* Ge(BF4)2 (No. 5): r2SCAN+rVV10 modulus of the boron nuclear quadrupole coupling e²Qq/h 0.938 MHz, B NQR frequency ν_NQR (highest line) 0.514 MHz
* filled skutterudite NdPt4Ge12: r2SCAN shear modulus 21.8 GPa, tensile modulus 61.6 GPa, Poisson's ratio ν 0.41, density 9.23 g/cm³, bulk modulus 119 GPa, universal anisotropy factor AU 1.5
* Sr4Tl3Pb (No. 139): r2SCAN abs(m_spin) on Tl (SOC) 0.13 μB
* Zr2Ni3Ge (No. 194): r2SCAN average Bader volume of Zr 13.9 Å³, average Bader volume of Ni 14.0 Å³, average Bader volume of Ge 16.3 Å³
* Li5YS4 (No. 71): r2SCAN mh* (∥ b) 0.26 mₑ, hole eff. mass (a direction) 1.1 mₑ, mh* (∥ c) 6.0 mₑ
* NiPtZnAl (No. 216): r2SCAN ε″ (interband, 3 eV) 8.6, ε″ (interband, 5 eV) 6.3
* lanthanum monoxide (No. 70): r2SCAN+rVV10 average Bader volume of La 34.1 Å³, average Bader volume of O 16.0 Å³
* GdB6 (Pm-3m): r2SCAN total magnetic moment per atom 0.00 Bohr magnetons per atom